Simulation summary

r2SCAN meta-GGA run on Gd4IrCd intermetallic [No. 216] finished: nearest neighbours (Gd–Ir) = 2.82 Å, nearest neighbours (Cd–Cd) = 3.09 Å, nearest neighbours (Gd–Cd) = 3.32 Å
r²SCAN+rVV10 run on sodium erbium yttrium selenide Na4ErY3Se8 [No. 166] finished: nearest neighbours (Er–Se) = 2.84 Å, nearest neighbours (Y–Se) = 2.86 Å, nearest neighbours (Na–Se) = 2.99 Å
r2SCAN meta-GGA run on CaAuGaAl2 intermetallic [No. 107] finished: nearest neighbours (Au–Ga) = 2.57 Å, nearest neighbours (Au–Al) = 2.59 Å, nearest neighbours (Ca–Ga) = 3.17 Å
r2SCAN meta-GGA run on In2MoTeO8 [No. 65] finished: nearest neighbours (Mo–O) = 1.91 Å, nearest neighbours (Te–O) = 1.99 Å, nearest neighbours (In–O) = 2.12 Å